{"formula": "V_Ga near the interface of pseudomorphic Al₀.₂₅Ga₀.₇₅N on GaN(0001)", "case": "d = 3.5 Å into Al₀.₂₅Ga₀.₇₅N from interface 2, (0001̄) N-face of GaN abutting Al₀.₂₅Ga₀.₇₅N, NN: 4 N", "xc": "HSE06", "remark": "one site in one model; this method missed its lab check", "ε(0/-1) − E_VBM, GaN [eV]": 1.35, "trap depth below the GaN conduction band edge, 0/-1 transition [eV]": 1.87, "ε(0/-1) − E_VBM, Al₀.₂₅Ga₀.₇₅N [eV]": 1.59, "trap depth below the Al₀.₂₅Ga₀.₇₅N conduction band edge, 0/-1 transition [eV]": 2.13, "ε(-1/-2) − E_VBM, GaN [eV]": 1.70, "trap depth below the GaN conduction band edge, -1/-2 transition [eV]": 1.51}
{"formula": "O₃PbZr", "sg": "Pbam", "case": "sodium in an interstitial position (Naᵢ), growth conditions chosen to minimise the dopant's formation energy, Na chemical potential -1.56 eV referenced to the element", "xc": "r2SCAN with HSE06 band edges", "remark": "a lower state may be missing; not checked against measurements", "charge-state +1 formation energy (EF at the VB maximum) [eV]": -0.35, "formation energy for EF in the middle of the band gap [eV]": 1.57}
{"formula": "5L MoSe₂ with AbA/CaC/BcB/CaC/AbA stacking", "case": "site letters run upward through the stack, cations lowercase and anions uppercase", "xc": "optB86b-vdW", "remark": "not checked against measurements", "change in average atomic-site electrostatic potential from layer 1 to layer 2 (numbered from the bottom up) [mV]": 59.9, "change in average atomic-site electrostatic potential from layer 2 to layer 3 (numbered from the bottom up) [mV]": 50.3, "change in average atomic-site electrostatic potential from layer 3 to layer 4 (numbered from the bottom up) [mV]": -50.3, "change in average atomic-site electrostatic potential from layer 4 to layer 5 (numbered from the bottom up) [mV]": -59.9}
{"formula": "gaseous GaPhCl2", "case": "name: dichloro(phenyl)gallium", "xc": "G0W0@ωB97X-D3(BJ)//ωB97X-D3(BJ)", "binding energy of occupied level 1 counted down from the HOMO, degenerate levels counted once [eV]": 9.7}
{"formula": "GaP", "case": "oxygen at the phosphorus position paired with a gallium-site vacancy (OP–VGa), charge 0, spin 1, about C3v symmetry, nucleus: P with 3 Ga at 2.34 to 2.36 Å, with the most spin, mean of 3 alike", "xc": "r2SCAN on HSE06 geometries", "atomic spin population (Voronoi partitioning) [electrons]": 0.436}
{"formula": "c-In₂O₃", "case": "iridium at the indium position (IrIn), In site, CN = 6 (O), d_avg = 2.18 Å, M = 2 μB (q = +2), 1 μB (q = +1)", "xc": "r2SCAN", "remark": "the host also self-traps holes; such energies were too low in their lab check", "vertical emission energy for radiative capture of a hole by the defect in charge state +1 [eV]": 0.10, "vertical photoionisation energy for hole release from charge state +2 [eV]": 1.34}
{"formula": "P-4m2 phase of GaAlAs₂ in which magnesium substitutes for 12.5% of the gallium atoms (1.4×10²¹ dopants per cm³)", "case": "non-SOC calculation, ordered alloy host at its undoped r2SCAN lattice constants, periodic neutral impurity array", "xc": "LAK on r2SCAN geometries", "remark": "the same calculation in HSE06 missed its lab check", "calculated Eg(doped) − Eg(undoped), taken between host-like band edges [eV]": 0.122}
{"formula": "gaseous CuClBr", "case": "name: bromochlorocopper", "xc": "binary-encounter-Bethe (BEB) theory on G0W0 levels//ωB97X-D3(BJ)", "remark": "not checked against measurements", "maximum total EI cross section [Å²]": 10.1, "position of the maximum in the electron ionisation cross-section [eV]": 79}
{"formula": "GaN", "case": "calcium at the gallium position paired with manganese at the gallium position (CaGa–MnGa), charge +1, spin 1, about Cs symmetry, nucleus: Ca with 4 N at 2.21 to 2.29 Å, part of the defect, 3.18 Å from the atom with the most spin", "xc": "PBEsol on HSE06 geometries", "⁴³Ca quadrupolar coupling constant CQ [MHz]": -2.16, "atomic spin population (Voronoi partitioning) [electrons]": 0.007}
{"formula": "AlNTi₂", "sg": "P6₃/mmc", "case": "cleavage along the (0001) plane, MAX phase, Ti/Al cleavage between layers spaced 2.24 Å apart", "xc": "r2SCAN", "remark": "r2SCAN probably overstates the clean faces' magnetism", "rigid-body separation energy E_sep at a crack opening of 0.15 Å [J m⁻²]": 0.106, "rigid-body separation energy E_sep at a crack opening of 0.3 Å [J m⁻²]": 0.372, "rigid-body separation energy E_sep at a crack opening of 0.45 Å [J m⁻²]": 0.738, "rigid-body separation energy E_sep at a crack opening of 0.6 Å [J m⁻²]": 1.153, "rigid-body separation energy E_sep at a crack opening of 0.7 Å [J m⁻²]": 1.442, "rigid-body separation energy E_sep at a crack opening of 0.8 Å [J m⁻²]": 1.731}
{"formula": "gaseous In(OH2)", "case": "name: aquaindium", "xc": "G0W0@ωB97X-D3(BJ)//ωB97X-D3(BJ)", "remark": "not checked against measurements", "binding energy of occupied level 7 counted down from the HOMO, degenerate levels counted once [eV]": 23.5, "binding energy of occupied level 8 counted down from the HOMO, degenerate levels counted once [eV]": 23.7, "binding energy of occupied level 9 counted down from the HOMO, degenerate levels counted once [eV]": 33.5}
{"formula": "gaseous Mo(EtCp)", "case": "name: (ethylcyclopentadienyl)molybdenum", "xc": "G0W0@ωB97X-D3(BJ)//ωB97X-D3(BJ)", "remark": "not checked against measurements", "binding energy of occupied level 7 counted down from the HOMO, degenerate levels counted once [eV]": 9.2, "binding energy of occupied level 8 counted down from the HOMO, degenerate levels counted once [eV]": 9.5, "binding energy of occupied level 9 counted down from the HOMO, degenerate levels counted once [eV]": 12.1, "binding energy of occupied level 10 counted down from the HOMO, degenerate levels counted once [eV]": 12.4, "binding energy of occupied level 11 counted down from the HOMO, degenerate levels counted once [eV]": 12.9, "binding energy of occupied level 12 counted down from the HOMO, degenerate levels counted once [eV]": 13.1}
{"formula": "HfO₄Si", "sg": "I4₁/amd", "case": "phosphorus at the silicon position paired with an oxygen-site vacancy (PSi–VO), charge 0, spin 1/2, about Cs symmetry, nucleus: Si with 4 O at 1.63 Å, 7.21 Å from the atom with the most spin", "xc": "HSE06", "remark": "this charge is never the stable one; the isotropic part lacks core polarization", "²⁹Si A-tensor principal component of least magnitude [MHz]": -10.0, "intermediate-magnitude principal value of the ²⁹Si hyperfine tensor [MHz]": -10.0, "²⁹Si A-tensor eigenvalue of greatest magnitude [MHz]": -11.8}
{"formula": "extra O atom at an interstitial site near the amorphous HfO₂/amorphous InGaZn₄O₇ interface", "case": "site in a-InGaZn₄O₇ at 1.0 Å from interface no. 2, bound to 2 O in the +2 state and to 2 Hf plus 1 Zn in the -2 state", "xc": "HSE06", "remark": "one site in one model; this method missed its lab check", "a_iso (17O, atom with the most spin, q = +1) [MHz]": -58.6}
{"formula": "adsorbate-free Rh(111)", "case": "reaction Cl* + SiMe3* → SiMe3Cl (ligand's removal by a reducing agent's fragment; following SiMe3Cl → SiMe3* + Cl*; the grafted Si is bonded to one Rh of the surface), 0.99 nm² surface cell", "xc": "r2SCAN+rVV10", "remark": "r2SCAN+rVV10's magnetism here may be an artefact", "transition-state interatomic distance of the Si–Cl bond made in the reaction [Å]": 2.42, "transition-state interatomic distance of the Si–Rh bond broken in the reaction [Å]": 3.97, "TS bond length r(Cl–Rh), shortest of 3 bonds broken in the reaction [Å]": 2.45, "length of the longest of 3 scissile Cl–Rh bonds in the TS geometry [Å]": 4.52, "lower bound on ν‡ (imaginary mode, absolute value) [1/cm]": 169}
{"formula": "amorphous In-Ga-Zn-O (In:Ga:Zn = 1:1:2)", "case": "O atom (neighbours Zn at 1.97 Å (which has 4 O), Zn at 2.07 Å (5 O), In at 2.13 Å (6 O), In at 2.29 Å (6 O)), quenched structure 8, no defects, broadening of 1 eV, energy axis shifted so the ZnO peak matches experiment", "xc": "r2SCAN with a full core hole", "remark": "such values missed their lab check; a learned potential made the glass", "O K-edge onset energy (σ = 0.25 Mb) [eV]": 531.78, "intensity-weighted mean energy of the O K-edge absorption (528–548 eV) [eV]": 538.28, "location of the 1st of 3 maxima in the O K-edge absorption cross-section [eV]": 533.4, "O K-edge photoabsorption peak location (no. 2 of 3) [eV]": 537.4, "energy of the 3rd of 3 absorption maxima at the oxygen K edge [eV]": 546.3}
{"formula": "polar Pca2₁ HfO₂ with cation-site fractions of 3.12% Si and 3.12% Ce", "case": "zero stress, single Hf₃₀SiCeO₆₄ SQS cell, homogeneous polarization switching with polar and spacer layers interchanged", "xc": "r2SCAN", "remark": "not checked against measurements; another path to the same state is lower", "switching barrier Eb [meV per formula unit]": 38.8}
{"formula": "amorphous In-Ga-Zn-O (In:Ga:Zn = 5:1:3)", "case": "In atom (neighbours O at 2.10, 2.10, 2.11, 2.16 and 2.45 Å; nearest metal In at 3.09 Å; 4.9 Å from the defect) at an O vacancy holding one H (charge 0; as H on metal; the missing O was bonded to 1 Ga and 2 Zn; nearest metals Zn at 1.6 Å, Zn at 2.0 Å, Ga at 2.3 Å, In at 3.1 Å and Ga at 3.4 Å)", "xc": "r2SCAN", "remark": "not checked against measurements; a learned potential made the glass; it may ionize in a larger cell; this method's Ga and In couplings were 30 to 70% too small in two measured radicals; the isotropic part lacks core polarization; this form is never the stable one in HSE06", "a_iso(¹¹⁵In) [MHz]": 199, "principal ¹¹⁵In hyperfine coupling constant of least magnitude [MHz]": 191, "middle eigenvalue of the In-115 hyperfine matrix (ordered by magnitude) [MHz]": 193, "principal hyperfine parameter Aii of ¹¹⁵In (largest in magnitude) [MHz]": 214}
{"formula": "CoCp2 adsorbed on a free monolayer of WSe2", "case": "coverage 0.66 per nm², intact", "xc": "HSE06-D3//r2SCAN+rVV10", "remark": "not checked against measurements; the gap nearly closes, so it's sensitive to the cell and method", "adsorption energy (negative if bound) [eV]": -0.69}
{"formula": "gaseous V(vinyl)4", "case": "name: tetravinylvanadium", "xc": "r2SCAN-D4//ωB97X-D3(BJ)", "remark": "not checked against measurements", "vertical ionization potential [eV]": 6.90, "first adiabatic ionization energy (cation relaxes to a rearranged structure) [eV]": 4.72, "VEA [eV]": 1.58, "AEA [eV]": 1.92, "VDE of the anion [eV]": 2.17}
{"formula": "P-4m2 phase of GaAlAs₂ in which silicon substitutes for 12.5% of the gallium atoms (1.4×10²¹ dopants per cm³)", "case": "non-SOC calculation, ordered alloy host at its undoped r2SCAN lattice constants, periodic neutral impurity array", "xc": "r2SCAN", "remark": "not checked against measurements", "v_doped/v_undoped (band velocity at the Fermi surface, supercell folding corrected)": 1, "Bloch spectral weight of the unfolded band at the Fermi level EF [%]": 89, "relative Si weight in the band's Fermi-surface states [%]": 11, "Fermi-surface band character from the original atom on the dopant site, before substitution [%]": 6.2}
{"formula": "monoclinic HfO2", "sg": "P21/c", "case": "S on O's site next to Zr on Hf's site, charge 0, on the O site with 3 Hf at 2.04 to 2.14 Å, atom: S with 4 Hf at 2.37 to 3.18 Å, 1 Zr at 2.55 Å and 8 O at 2.68 to 3.00 Å, part of the defect", "xc": "PBEsol ΔSCF on r2SCAN geometries", "remark": "such values missed their lab check, which had only other elements", "S 2p XPS chemical shift vs. S on the O site (q = 0) [eV]": 0.00}
{"formula": "surface reaction Ni(CH₃CH(CH₃)NC(CH₃)NC(CH₃)CH₃)(ads) → Ni(ads) + CH₃CH(CH₃)NC(CH₃)NC(CH₃)CH₃(ads) on Ni₂Al₃(101̄1) (Al termination)", "xc": "r2SCAN+rVV10//rev-vdW-DF2", "remark": "the same calculation in rev-vdW-DF2 missed its lab check; the barrier may be far too high, as the top wasn't joined to the reactant; no saddle, as the path falls straight to the products", "forward barrier on the proposed reaction coordinate, measured from the adsorbed reactant [eV]": 0.33}
{"formula": "the aqueous conversion of [ZnBr2(H2O)2] (tetrahedral, singlet) to [ZnBr2(H2O)3] (trigonal bipyramidal, singlet)", "case": "balanced by liquid water", "xc": "LC-ωPBE-D3(BJ)/SMD//B3LYP-D4 with no outer waters", "remark": "not checked against measurements", "standard Gibbs energy difference (products − reactants) at 25 °C [kJ/mol]": 10.9}
{"formula": "adsorbate-free W(110)", "case": "band of the wag of CH2 bonded to C and S (mixed with the rock of CH3 bonded to C; one mode per cell) at the reacting site after the step EtSH → SEt* + H* (EtSH dissociates at a bond to H), cell area 1.1 nm²", "xc": "rev-vdW-DF2", "remark": "not checked against measurements; the product may have lower forms", "IR band intensity per simulation cell (electric field along the surface normal) [km/mol]": 10}
{"formula": "Hf₀.₅Zr₀.₅O₂:Sc,F (P21/c monoclinic) with 3.12% cation-site Sc and 1.56% anion-site F", "case": "zero external stress, random alloy modelled by one Zr₁₆Hf₁₅ScO₆₃F SQS", "xc": "HSE06", "remark": "not checked against measurements", "mean electronic dielectric constant": 4.36}
{"formula": "iridium interstitial in amorphous Ta₃N₅", "case": "net charge +3, Fermi energy at midgap, cell average over ground-state sites", "xc": "r2SCAN+rVV10 on r2SCAN geometries", "remark": "not checked against measurements; a learned potential made the glass", "heat of solution relative to bulk Ir [eV]": -0.07, "E_sol (ref. free Ir atom) [eV]": -7.65}
{"formula": "pristine rutile SnO₂(110) surface", "case": "band of the antisymmetric Sn-O stretch of O bonded to Mo and three Sn (mixed with the Sn-O stretch of O bonded to Mo and Sn; the lower in wavenumber of 2 such; one mode per cell) at the reacting site after the step MoO2Cl2 → MoO2Cl* + Cl*, cell area 1.3 nm²", "xc": "rev-vdW-DF2", "remark": "the product may have lower forms", "average interatomic distance in the bonds that stretch [Å]": 2.108}
{"formula": "alpha-Al₂O₃", "case": "silver at the aluminum position (AgAl), charge -1, spin 1/2, about C1 symmetry, nucleus: O with 3 Al at 1.83 to 1.97 Å and 1 Ag at 2.17 Å, 2.17 Å from the atom with the most spin", "xc": "PBEsol on HSE06 geometries", "isotropic part of the ¹⁷O hyperfine tensor [MHz]": -52.1, "anisotropic part b of the ¹⁷O hyperfine interaction (A∥ = a_iso + 2b) [MHz]": -24.3, "¹⁷O quadrupolar coupling constant CQ [MHz]": 2.25, "atomic spin population (Voronoi partitioning) [electrons]": 0.148}
{"formula": "amorphous In-Ga-Zn-O (In:Ga:Zn = 3:2:1)", "case": "Ga atom (bonded to 5 O; to 6 O without the defect; 2.39 Å from the defect) at an O vacancy with one H 2.3 Å away (charge -1; as H on metal; the missing O was bonded to 2 In and 2 Ga; the metals nearest to the vacant site are In at 1.8 Å, Ga at 2.2 Å, In at 2.4 Å, Ga at 2.4 Å and In at 2.8 Å)", "xc": "HSE06 on r2SCAN geometries", "remark": "such values missed their lab check; a learned potential made the glass; metals trap two of the electrons, and in HSE06 such forms are almost never as stable as charge +1", "gallium-71 quadrupolar coupling C_Q [MHz]": -7.3}
{"formula": "amorphous In-Ga-Zn-O (In:Ga:Zn = 10:1:1)", "case": "O atom (bonded to 2 In and 1 Ga; 2.80 Å from the defect) at an O vacancy holding one H (charge +1; as H on metal; the missing O was bonded to 2 In and 1 Ga; nearest metals Ga at 2.0 Å, In at 2.3 Å, In at 2.7 Å, Zn at 3.7 Å and Ga at 3.8 Å)", "xc": "r2SCAN", "remark": "such values missed their lab check; a learned potential made the glass", "¹⁷O C_Q [MHz]": -4.72, "quadrupolar asymmetry parameter ηQ": 0.83}
{"formula": "monoclinic O₂Zr", "case": "copper at the zirconium position (CuZr), spin magnetic moments of 0 and 1 μB in charge states -1 and -2, respectively", "xc": "DD-r2SCAN", "remark": "the spin is unsure", "configuration-coordinate difference ΔQ between the q = -1 and q = -2 equilibrium geometries [amu^½ Å]": 2.09, "maximum atomic displacement between charge states -1 and -2 [Å]": 0.16}